DFT results

- Ca5Tl4Cs6Cl20 (No. 44): mBJ theoretical excess of the least direct gap over the band gap in mBJ 0.04 eV
- ZnSnSb2 (I-42d): mBJ theoretical excess of the least direct gap over the band gap in mBJ 0.00 eV
- CuMn2Li4As3 (No. 194): mBJ theoretical excess of the least direct gap over the band gap in mBJ 0.58 eV